| Formula | System | Theory | Remark | Result |
|---|---|---|---|---|
| amorphous Al3O3N | one Ar atom, at one cell's bottleneck, in a ring of 6 Al, 2 N and 4 O atoms, centred 0.66 Å from the nearest atom of the undisturbed glass, closest contact Ar to Al 2.27 Å | transition-state theory on r2SCAN+rVV10 | not checked against measurements; a learned potential made the glass; bonds of the glass change; uncertain by an order of magnitude or more; a real film may be far more permeable | log10 of the permeability in mol/(m s Pa) (that cell's, dilute gas, 25 °C) -108.7; log10 of the permeability in mol/(m s Pa) (that cell's, dilute gas, 200 °C) -73.6; log10 of the permeability in mol/(m s Pa) (that cell's, dilute gas, 400 °C) -55.8 |
| densified a-SiO₂ | one HF molecule, diffusion bottleneck of a single cell, in an Si10O10 ring, centered 1.9 Å from the closest atom of the guest-free glass, closest contact d(H–O) = 1.55 Å | transition-state theory on r2SCAN+rVV10 | not checked against measurements; the glass is a bond-switching model; may hold only below about 10^4 Pa; a lower path may be missing; uncertain by an order of magnitude or more; a real film may be far more permeable | log10 of the permeability in mol/(m s Pa) (that cell's, dilute gas, 25 °C) -25.3 |
| a-Al₂O₃ | one H2O molecule | transition-state theory on rev-vdW-DF2 on r2SCAN+rVV10 geometries | not checked against measurements; a learned potential made the glass; for the intact gas, which may also react with the glass; may be too low, as a cell with no path isn't counted; uncertain by an order of magnitude or more; a real film may be far more permeable; in some cells the gas reacts beyond the saddle, or a lower path may be missing | log10 of the permeability in mol/(m s Pa) (dilute gas, 200 °C, median from one cell) -41.6; log10 of the permeability in mol/(m s Pa) (dilute gas, 400 °C, median from one cell) -34.0 |
| non-crystalline silicon oxycarbide containing 9 atom % C but no H (simulation cell Si₄₂C₁₀O₆₄) | one HCl molecule, diffusion bottleneck of a single cell, in an Si9O9 ring, centered 2.43 Å from the closest atom of the guest-free glass, closest contact d(H–O) = 2.16 Å | transition-state theory on r2SCAN+rVV10 | not checked against measurements; the glass is a bond-switching model; may hold only below about 10^4 Pa; for the intact gas, which may also react with the glass; the top is approximate, as no saddle converged; uncertain by an order of magnitude or more; a real film may be far more permeable | log10 of the permeability in mol/(m s Pa) (that cell's, dilute gas, 25 °C) -26.2 |
| OSG (SiCOH) with two methyl groups per three Si atoms (modeled as Si₂₇C₁₈O₄₅H₅₄) | one H2 molecule, at the migration bottleneck of one glass model, centred 2.01 Å from the nearest atom before gas insertion, tightest contact 2.38 Å from guest H to host H | transition-state theory on r2SCAN+rVV10 | not checked against measurements; the glass is a bond-switching model; the top is approximate, as no saddle converged; uncertain by an order of magnitude or more; a real film may be far more permeable | log10 of the permeability in mol/(m s Pa) (that cell's, dilute gas, 25 °C) -13.1; log10 of the permeability in mol/(m s Pa) (that cell's, dilute gas, 200 °C) -12.7; log10 of the permeability in mol/(m s Pa) (that cell's, dilute gas, 400 °C) -12.4 |
| PSG with a cation fraction P/(P + Si) of 1/9 (model Si₃₂P₄O₇₄) | one CO molecule | transition-state theory on r2SCAN+rVV10 | not checked against measurements; the glass is a bond-switching model; uncertain by an order of magnitude or more; a real film may be far more permeable; in some cells what the saddle joins is unconfirmed, or the top is approximate, as no saddle converged | log10 of the permeability in mol/(m s Pa) (dilute gas, 25 °C, median over 5 cells) -28.6; log10 of the permeability in mol/(m s Pa) (dilute gas, 200 °C, median over 5 cells) -23.8; log10 of the permeability in mol/(m s Pa) (dilute gas, 400 °C, median over 5 cells) -21.3; log10 of the permeability in mol/(m s Pa) (dilute gas, 900 °C, median over 5 cells) -18.7 |
| Si₄₄N₆₂H₂₆ supercell representing amorphous SiN:H with 20 at% H | one N2 molecule | transition-state theory on r2SCAN on r2SCAN+rVV10 geometries | not checked against measurements; the glass is a bond-switching model; for the intact gas, which may also react with the glass; uncertain by an order of magnitude or more; a real film may be far more permeable | log10 of the permeability in mol/(m s Pa) (dilute gas, 25 °C, median over 5 cells) -70.9; log10 of the permeability in mol/(m s Pa) (dilute gas, 200 °C, median over 5 cells) -50.5; log10 of the permeability in mol/(m s Pa) (dilute gas, 400 °C, median over 5 cells) -40.1 |
| fluorinated silicate glass (SiOF) containing 7 at.% F (Si₃₆F₈O₆₈ cell) | one HF molecule | transition-state theory on r2SCAN+rVV10 | not checked against measurements; the glass is a bond-switching model; uncertain by an order of magnitude or more; a real film may be far more permeable; in some cells the gas only turns or shifts at the saddle | log10 of the permeability in mol/(m s Pa) (dilute gas, 200 °C, median over 5 cells) -14.0; log10 of the permeability in mol/(m s Pa) (dilute gas, 400 °C, median over 5 cells) -14.2; log10 of the permeability in mol/(m s Pa) (dilute gas, 900 °C, median over 5 cells) -14.3 |
| carbon-doped oxide (SiCOH) with one CH3 for every three Si (amorphous Si₃₀C₁₀O₅₅H₃₀ model) | one Cl2 molecule, at one supercell's bottleneck, with a closest Cl–H contact of 2.58 Å and its centre 0.96 Å from the nearest atom of the empty host | transition-state theory on r2SCAN+rVV10 | not checked against measurements; the glass is a bond-switching model; a lower path may be missing; uncertain by an order of magnitude or more; a real film may be far more permeable | log10 of the permeability in mol/(m s Pa) (that cell's, dilute gas, 200 °C) -20.5; log10 of the permeability in mol/(m s Pa) (that cell's, dilute gas, 400 °C) -19.0 |
| amorphous SiOCN containing 11 atomic percent hydrogen (modeled as Si₄₀O₄₀N₁₈C₁₀H₁₄) | one HCl molecule | transition-state theory on rev-vdW-DF2 on r2SCAN+rVV10 geometries | not checked against measurements; the glass is a bond-switching model; for the intact gas, which may also react with the glass; uncertain by an order of magnitude or more; a real film may be far more permeable | log10 of the permeability in mol/(m s Pa) (dilute gas, 200 °C, median over 5 cells) -28.3; log10 of the permeability in mol/(m s Pa) (dilute gas, 400 °C, median over 5 cells) -24.4 |
| a-Si₂N₂O | one He atom, bottleneck geometry for a single cell: centre to nearest atom of the empty glass 1.91 Å, ring composition 7 Si, 6 N and 1 O, shortest guest–glass separation He···O 2.04 Å | transition-state theory on r2SCAN+rVV10 | not checked against measurements; a learned potential made the glass; uncertain by an order of magnitude or more; a real film may be far more permeable | log10 of the permeability in mol/(m s Pa) (that cell's, dilute gas, 25 °C) -29.6; log10 of the permeability in mol/(m s Pa) (that cell's, dilute gas, 200 °C) -23.6; log10 of the permeability in mol/(m s Pa) (that cell's, dilute gas, 400 °C) -20.5; log10 of the permeability in mol/(m s Pa) (that cell's, dilute gas, 900 °C) -17.4 |
| amorphous Si4O5N2 | one HF molecule | transition-state theory on PBE0-D3(BJ) on r2SCAN+rVV10 geometries | not checked against measurements; a learned potential made the glass; for the intact gas, which may also react with the glass; uncertain by an order of magnitude or more; a real film may be far more permeable; in some cells the gas reacts beyond the saddle, or one of the path's saddles is unconfirmed, so the barrier may be too low, or the top is approximate, as no saddle converged | log10 of the permeability in mol/(m s Pa) (dilute gas, 200 °C, median over 5 cells) -22.0; log10 of the permeability in mol/(m s Pa) (dilute gas, 400 °C, median over 5 cells) -19.9; log10 of the permeability in mol/(m s Pa) (dilute gas, 900 °C, median over 5 cells) -17.7 |
| non-crystalline SiCN hydrogenated to 21 at.% H (cell formula Si₄₆N₃₂C₂₆H₂₈) | one He atom, at the bottleneck in one glass model, encircled by 9 Si, 5 C and 4 N atoms, centred 1.21 Å from the closest atom of the undistorted host, tightest contact 1.74 Å from guest He to host H | transition-state theory on r2SCAN+rVV10 | not checked against measurements; the glass is a bond-switching model; bonds of the glass change; uncertain by an order of magnitude or more; a real film may be far more permeable | log10 of the permeability in mol/(m s Pa) (that cell's, dilute gas, 25 °C) -33.5; log10 of the permeability in mol/(m s Pa) (that cell's, dilute gas, 200 °C) -26.0; log10 of the permeability in mol/(m s Pa) (that cell's, dilute gas, 400 °C) -22.3 |
| amorphous C₉₆H₅₄ (a-C:H, [H] = 36 at.%) | one N2 molecule | transition-state theory on r2SCAN on r2SCAN+rVV10 geometries | not checked against measurements; the glass is a bond-switching model; for the intact gas, which may also react with the glass; uncertain by an order of magnitude or more; a real film may be far more permeable | log10 of the permeability in mol/(m s Pa) (dilute gas, 25 °C, median over 5 cells) -52.0; log10 of the permeability in mol/(m s Pa) (dilute gas, 200 °C, median over 5 cells) -38.4; log10 of the permeability in mol/(m s Pa) (dilute gas, 400 °C, median over 5 cells) -31.4 |
| a-Ga₂O₃ | one H2O molecule | transition-state theory on rev-vdW-DF2 on r2SCAN+rVV10 geometries | not checked against measurements; a learned potential made the glass; for the intact gas, which may also react with the glass; may be too low, as a cell with no path isn't counted; uncertain by an order of magnitude or more; a real film may be far more permeable; in some cells the gas reacts beyond the saddle, or one of the path's saddles is unconfirmed, so the barrier may be too low | log10 of the permeability in mol/(m s Pa) (dilute gas, 25 °C, median from one cell) -57.9; log10 of the permeability in mol/(m s Pa) (dilute gas, 200 °C, median from one cell) -42.6; log10 of the permeability in mol/(m s Pa) (dilute gas, 400 °C, median from one cell) -34.9 |
| non-crystalline SiCN hydrogenated to 39 at.% H (cell formula Si₃₆N₂₂C₂₈H₅₄) | one NO molecule | transition-state theory on rev-vdW-DF2 on r2SCAN+rVV10 geometries | not checked against measurements; the glass is a bond-switching model; the search can miss sites where the gas takes an electron or reacts; uncertain by an order of magnitude or more; a real film may be far more permeable; in some cells the barrier is only a lower bound for its path, or the top is approximate, as no saddle converged | log10 of the permeability in mol/(m s Pa) (dilute gas, 25 °C, median over 5 cells) -20.5; log10 of the permeability in mol/(m s Pa) (dilute gas, 200 °C, median over 5 cells) -18.5; log10 of the permeability in mol/(m s Pa) (dilute gas, 400 °C, median over 5 cells) -17.5 |
| amorphous SiO₂ network averaging 1/6 OH group per Si atom (model stoichiometry Si₃₆O₇₅H₆) | one HCl molecule, diffusion bottleneck of a single cell, in an Si10O10 ring, centered 2.24 Å from the closest atom of the guest-free glass, closest contact d(H–O) = 2.12 Å | transition-state theory on r2SCAN+rVV10 | not checked against measurements; the glass is a bond-switching model; uncertain by an order of magnitude or more; a real film may be far more permeable | log10 of the permeability in mol/(m s Pa) (that cell's, dilute gas, 200 °C) -20.6; log10 of the permeability in mol/(m s Pa) (that cell's, dilute gas, 400 °C) -18.9 |
| amorphous Si₂₈B₆P₄O₇₅ (BPSG, 3 B : 2 P : 14 Si) | one HCl molecule, at the bottleneck of one simulation cell, in a ring of 5 Si, 1 B, 1 P and 7 O atoms, centered 2.22 Å from the nearest atom of the unperturbed glass, shortest contact H–O 2.19 Å | transition-state theory on r2SCAN+rVV10 | not checked against measurements; the glass is a bond-switching model; for the intact gas, which may also react with the glass; uncertain by an order of magnitude or more; a real film may be far more permeable | log10 of the permeability in mol/(m s Pa) (that cell's, dilute gas, 200 °C) -25.9; log10 of the permeability in mol/(m s Pa) (that cell's, dilute gas, 400 °C) -22.7; log10 of the permeability in mol/(m s Pa) (that cell's, dilute gas, 900 °C) -19.4 |
| carbon-doped oxide (SiCOH) with one CH3 per Si (amorphous Si₂₂C₂₂O₃₃H₆₆ model) | one HF molecule, at one supercell's bottleneck, with a closest H–O contact of 1.54 Å and its centre 1.32 Å from the nearest atom of the empty host | transition-state theory on r2SCAN+rVV10 | not checked against measurements; the glass is a bond-switching model; may hold only below about 10^3 Pa; a lower path may be missing; uncertain by an order of magnitude or more; a real film may be far more permeable | log10 of the permeability in mol/(m s Pa) (that cell's, dilute gas, 25 °C) -12.9 |
| amorphous H₁₂Si₁₀₈ (a-Si:H, 10 at.% H) | one H2O molecule | transition-state theory on r2SCAN+rVV10 | not checked against measurements; a learned potential made the glass; for the intact gas, which may also react with the glass; uncertain by an order of magnitude or more; a real film may be far more permeable; in some cells the gas is partly an ion, which semilocal DFT favours, or a lower path may be missing, or what the saddle joins is unconfirmed, or one of the path's saddles is unconfirmed, so the barrier may be too low | log10 of the permeability in mol/(m s Pa) (dilute gas, 200 °C, median over 5 cells) -43.7; log10 of the permeability in mol/(m s Pa) (dilute gas, 400 °C, median over 5 cells) -35.4 |
| sp²-bonded amorphous BN | one Kr atom, passing through the bottleneck of one cell (ring of 7 B and 7 N), centred 1.55 Å from the nearest atom of the undeformed glass, tightest contact Kr to B at 2.43 Å | transition-state theory on r2SCAN+rVV10 | not checked against measurements; the glass is a bond-switching model; bonds of the glass change; uncertain by an order of magnitude or more; a real film may be far more permeable | log10 of the permeability in mol/(m s Pa) (that cell's, dilute gas, 25 °C) -94.3; log10 of the permeability in mol/(m s Pa) (that cell's, dilute gas, 200 °C) -64.8; log10 of the permeability in mol/(m s Pa) (that cell's, dilute gas, 400 °C) -49.9 |
| amorphous SiBCN containing 8 atomic percent hydrogen (modeled as Si₂₈B₂₄N₅₄C₈H₁₀) | one N2 molecule | transition-state theory on r2SCAN on r2SCAN+rVV10 geometries | not checked against measurements; the glass is a bond-switching model; for the intact gas, which may also react with the glass; uncertain by an order of magnitude or more; a real film may be far more permeable; in some cells what the saddle joins is unconfirmed, or the top is approximate, as no saddle converged, or counted from a lower form of the glass | log10 of the permeability in mol/(m s Pa) (dilute gas, 25 °C, median over 5 cells) -42.9; log10 of the permeability in mol/(m s Pa) (dilute gas, 200 °C, median over 5 cells) -32.7; log10 of the permeability in mol/(m s Pa) (dilute gas, 400 °C, median over 5 cells) -27.5 |
| carbon-bridged OSG (SiCOH) with bridging CH₂:O = 1:3 (model Si₃₂C₁₆O₄₈H₃₂) | one HF molecule | transition-state theory on r2SCAN on r2SCAN+rVV10 geometries | not checked against measurements; the glass is a bond-switching model; may hold only below about 10^2 Pa; uncertain by an order of magnitude or more; a real film may be far more permeable | log10 of the permeability in mol/(m s Pa) (dilute gas, 25 °C, median over 5 cells) -14.7 |
| a-InGaZnO₄ | one H2 molecule, at one cell's bottleneck, in a ring of 1 Ga, 1 In, 2 Zn and 4 O atoms, centred 2 Å from the nearest atom of the undisturbed glass, closest contact H to Zn 1.97 Å | transition-state theory on r2SCAN+rVV10 | not checked against measurements; a learned potential made the glass; bonds of the glass change; for the intact gas, which may also react with the glass; uncertain by an order of magnitude or more; a real film may be far more permeable | log10 of the permeability in mol/(m s Pa) (that cell's, dilute gas, 25 °C) -42.2; log10 of the permeability in mol/(m s Pa) (that cell's, dilute gas, 200 °C) -31.6; log10 of the permeability in mol/(m s Pa) (that cell's, dilute gas, 400 °C) -26.3 |